Simulation summary

compound & system & theory & remark & result \\
\hline
GeCl$_{4}$ + AlH$_{3}$ → GeHCl$_{3}$ + AlH$_{2}$Cl (gas-phase ligand exchange) & - & ωB97X-D3(BJ) & - & transition-state entropy at 298 K and 1 bar (relative to the separated reactants, singlet path) -138.8 J/(mol K); zero-point contribution to the transition-state enthalpy (relative to the separated reactants, singlet path) 8.9 kJ/mol \\
gas-phase reaction RuCp2 + Si(NH2)4 → Ru(NH2)Cp + Si(NH2)3(cyclo[CHCHCHCHCH]) & second reactant: a molecular model of an amino group; surface modeled: silicon nitride & ωB97X-D3(BJ) & another of the model's groups binds in the highest saddle, which may lie too low & singlet TS entropy with respect to the isolated reactants (step 1 of 2, 298 K, 1 bar) -175.2 J/(mol K); zero-point energy contribution to the transition-state enthalpy relative to the separated reactants (singlet pathway, step 1 of 2) 5.5 kJ mol⁻¹ \\
NbBr$_{5}$ + N$_{2}$H$_{4}$ → Nb(NH$_{2}$NH)Br$_{4}$ + HBr (gas-phase protonolysis) & - & ωB97X-D3(BJ) & - & singlet TS entropy with respect to the isolated reactants (step 2 of 2, 298 K, 1 bar) -169.2 J/(mol K); zero-point energy contribution to the transition-state enthalpy relative to the separated reactants (singlet pathway, step 2 of 2) -6.9 kJ mol⁻¹ \\
NbBr$_{5}$ + AlH$_{3}$ → NbHBr$_{4}$ + AlH$_{2}$Br (gas-phase ligand exchange) & - & ωB97X-D3(BJ) & - & singlet TS entropy with respect to the isolated reactants (step 2 of 2, 298 K, 1 bar) -152.7 J/(mol K); zero-point energy contribution to the transition-state enthalpy relative to the separated reactants (singlet pathway, step 2 of 2) 12.8 kJ mol⁻¹ \\
MoOF$_{4}$ + AlH(CH$_{3}$)$_{2}$ → MoH(O)F$_{3}$ + Al(CH$_{3}$)$_{2}$F (gas-phase ligand exchange) & - & ωB97X-D3(BJ) (ωB97X-V for some structures) & - & singlet TS entropy with respect to the isolated reactants (step 2 of 2, 298 K, 1 bar) -168.6 J/(mol K); zero-point energy contribution to the transition-state enthalpy relative to the separated reactants (singlet pathway, step 2 of 2) 8.9 kJ mol⁻¹ \\
gas-phase oxygen transfer Ru(C2H5)Cp(CO) + N2O → RuO(C2H5)Cp(CO) + N2 & - & ωB97X-D3(BJ) & - & transition-state entropy at 298 K and 1 bar (relative to the separated reactants, triplet path, step 1 of 2) -115.8 J/(mol K); zero-point contribution to the transition-state enthalpy (relative to the separated reactants, triplet path, step 1 of 2) -4.6 kJ/mol \\
the gas-phase ligand exchange Ir(EtCp)(chd) + AlH3 → IrH(chd) + AlH2(EtCp) & chd: 1,3-cyclohexadiene & ωB97X-D3(BJ) & - & singlet TS entropy with respect to the isolated reactants (step 1 of 2, 298 K, 1 bar) -154.9 J/(mol K); zero-point energy contribution to the transition-state enthalpy relative to the separated reactants (singlet pathway, step 1 of 2) 5.4 kJ mol⁻¹ \\
the gas-phase ligand exchange Ru(Me-amd)2(CO)2 + Al(CH3)3 → Ru(Me-amd)(CH3)(CO)2 + Al(Me-amd)(CH3)2 & Me-amd: N,N'-dimethylacetamidinate & ωB97X-D3(BJ) & - & singlet TS entropy with respect to the isolated reactants (step 1 of 2, 298 K, 1 bar) -239.9 J/(mol K); zero-point energy contribution to the transition-state enthalpy relative to the separated reactants (singlet pathway, step 1 of 2) 12.6 kJ mol⁻¹ \\